Simulation summary

Crystal, Space group, Functional, Result
RbZnTiCl₆, "C2, #5", r2SCAN+U+rVV10, distance between the nearest titanium and chlorine atoms 2.42 angstrom; distance between the nearest zinc and chlorine atoms 2.43 angstrom; distance between the nearest rubidium and chlorine atoms 3.23 angstrom
Ta3VMn2, P4/mmm, DFT (r2SCAN), distance between the nearest tantalum and manganese atoms 2.64 angstrom; distance between the nearest tantalum and vanadium atoms 2.72 angstrom
TaNb₂VSe₈, "R3m, #160", r2SCAN+rVV10, distance between the nearest vanadium and selenium atoms 2.52 angstrom; distance between the nearest tantalum and selenium atoms 2.59 angstrom; distance between the nearest niobium and selenium atoms 2.60 angstrom
Sr₂LuFeO₆, "Fm3̄m, #225", r2SCAN+U, distance between the nearest iron and oxygen atoms 1.85 angstrom; distance between the nearest lutetium and oxygen atoms 2.13 angstrom; distance between the nearest strontium and oxygen atoms 2.82 angstrom
CaInNpCl6, P-31c, r2SCAN+rVV10, distance between the nearest calcium and chlorine atoms 2.73 angstrom; distance between the nearest neptunium and chlorine atoms 2.75 angstrom; distance between the nearest indium and chlorine atoms 3.14 angstrom
Sr₄LaMg₅, "P4/mmm, #123", DFT (r2SCAN), distance between the nearest lanthanum and magnesium atoms 3.47 angstrom; distance between the nearest strontium and magnesium atoms 3.61 angstrom
Y₈SiP₃Te₄, "R3̄m, #166", r2SCAN+rVV10, distance between the nearest yttrium and phosphorus atoms 2.81 angstrom; distance between the nearest yttrium and silicon atoms 2.83 angstrom; distance between the nearest yttrium and tellurium atoms 3.12 angstrom
TaNb₂VTe₈, "R3m, #160", r2SCAN+rVV10, distance between the nearest vanadium and tellurium atoms 2.72 angstrom; distance between the nearest niobium and tellurium atoms 2.80 angstrom; distance between the nearest tantalum and tellurium atoms 2.80 angstrom